First-principles data

SrPt2Al9 (space group P6/mmm, #191) | r²SCAN | volume: 19.2 Å³/atom
YSc2GaN4 (space group Pmm2, #25) | HSE | calculated smallest valence-to-conduction band gap at the same k-point: 3.732 eV
K2CdSiSe4 (space group I-42m), on the lattice of Ag2CdSiSe4 | r²SCAN | lowest optical-branch frequency at the BZ center (negative for an imaginary mode): -69.13 cm^-1
B4PAsSb2 (space group Pmm2, #25) | GGA-PBEsol | volume: 15.1 Å³/atom
NbAg (space group P4/nmm, #129) | HSE (remark: doubtful) | ⟨vF⟩: 5.359 10⁵ m/s
TiCoBi (space group F-43m) | GGA-PBEsol | volume: 17.5 Å³/atom
ordered In0.5GaAl0.5NAs (space group Pm, #6), at 2 GPa | r²SCAN | DOS within ~0.2 eV of EF: 0.120 states/eV per atom
L12 Pd3Ag, -2.25% biaxial strain in the (001) plane | HSE | volume: 15.3 Å³/atom
Ru2Co2PtNi (space group P4/mmm) | HSEsol (remark: without LO-TO splitting) | highest phonon wavenumber at q = 0 (without LO–TO splitting): 252 cm^-1
RbK2ScCl6 (space group R-3, #148), +1% uniaxial strain along [11-20] | r²SCAN (remark: without LO-TO splitting) | highest phonon wavenumber at q = 0 (without LO–TO splitting): 283 cm^-1
CdAlGaSe3Te (space group P1, #1) | r2SCAN+D3(BJ)-ATM (remark: doubtful: it includes the strain energy of another functional's geometry) | enthalpy of formation: -0.75 eV per atom
NaLi3H4Se4 (space group C2) | GGA-PBEsol | longitudinal acoustic velocity (polycrystalline average): 2.969 km s⁻¹ | transverse wave speed cT in a polycrystalline solid: 1.468 km s⁻¹ | θD from the mean sound velocity: 184.1 K
WZr2TiN2 (space group Amm2, #38) | PBEsol+DMFT | largest local d moment surviving at long times in the paramagnet: 0.076 μ_B | max. d-shell μ_inst: 1.494 μ_B | quasiparticle mass enhancement factor m*/mb: 1.048
NbVO5 (space group Pnma, #62) | GGA-PBEsol | enthalpy of formation: -2.57 eV per atom
Zr2CO (space group R-3m, #166) | r²SCAN | enthalpy of formation: -2.00 eV per atom
SnTi2Te6 (space group C2/m, #12) | GGA-PBEsol (remark: doubtful) | DOS within ~0.2 eV of EF: 0.486 states/eV per atom
Mg4Cd2TeSe5 (space group P1, #1), +2% uniaxial strain along [001] | TPSSh | calculated band-gap energy: 2.51 eV
Pb7S2Se3Te2 (space group R3m) | r²SCAN | volume: 39.1 Å³/atom
MgGd3O (space group R-3m, #166) | optB88-vdW+U | magnetic moment per atom: 0.00 μB/atom
B3 magnesium selenide, +2.4% biaxial strain in the (111) plane | PET-OMAD-S (machine-learned potential) | volume: 26.8 Å³/atom
Zr4TiCu (space group P4/mmm) | PET-OMat-S (machine-learned potential) | Hill shear modulus: 36.13 GPa | Young's modulus (Voigt–Reuss–Hill average): 96.12 GPa | c11: 137.4 GPa | c12: 61.25 GPa | c13: 81.35 GPa | c33: 127.8 GPa
ordered In0.6Ga0.4As0.4Sb0.6 (space group R3m, #160) | SevenNet-0 (machine-learned potential) | volume: 31.1 Å³/atom
BaCaAuSb (space group F-43m, #216) | GGA-PBEsol | effective mass of electrons: 0.13 m_e
Y2Si3 (space group Imm2, #44) | HSE (remark: without LO-TO splitting) | highest phonon wavenumber at q = 0 (without LO–TO splitting): 461 cm^-1